* VSiC2 [P3m1]: PET-MAD-S 1.6 (machine-learned potential) volume 10.9 A^3/atom
* InBAlN3 [P3m1]: DFT-PBEsol volume 10.5 A^3/atom